Computed values

Q: What does r2SCAN+rVV10 give for PtSnS4 (P-3m1, No. 164) ((0001) plane strained biaxially by +2%)?
A: The conduction-band effective mass is 0.44 m₀.

Q: What does GW (G0W0@PBE) give for NaCsHI (P4mm, No. 99)?
A: The calculated lowest direct bandgap is 5.440 eV.